Computed values

According to LAK on r2SCAN geometries, an O atom (bonded to 1 In and 2 Ga at 1.81 to 2.10 Å) in InGaZnO4 in a low-density amorphous state at 5.24 g/cm³ (melt-quench model no. 7, without defects) (remark: such values missed their lab check; a learned potential made the glass) has a quadrupole coupling C_Q of ¹⁷O of 4.11 MHz.